DFT results

LAK on r2SCAN geometries gives a Zn atom (with a share of the trapped electrons; neighbours O at 1.93, 1.98 and 2.07 Å; nearest metal Zn at 2.43 Å; 1.5 Å from the defect) at an O vacancy (charge 0; the missing O was bonded to 1 In and 3 Zn; nearest metals Zn at 1.3 Å, Zn at 1.5 Å, Zn at 2.1 Å, In at 2.6 Å and In at 3.4 Å) in amorphous In-Zn oxide (In:Zn = 1:5) (remark: such values missed their lab check; a learned potential made the glass; includes a lasting rearrangement of the glass) a ⁶⁷Zn NQCC (C_Q) of -13.9 MHz and a quadrupolar asymmetry of 0.84.

LAK on r2SCAN geometries predicts that a Zn atom (bonded to 4 O; 3.98 Å from the defect) at an O vacancy (charge +2; the missing O was bonded to 1 Ga and 2 Zn; nearest metals Zn at 2.2 Å, Zn at 2.3 Å, Ga at 2.7 Å, Ga at 3.1 Å and Zn at 3.3 Å) in a-GaZnO (Ga:Zn = 1:5) (remark: such values missed their lab check; a learned potential made the glass; includes a lasting rearrangement of the glass) has a ⁶⁷Zn NQCC (C_Q) of 27.3 MHz.